## Fe5Co2 [#12]
DFT-r2SCAN results
magnetic moment: 2.40 μB/atom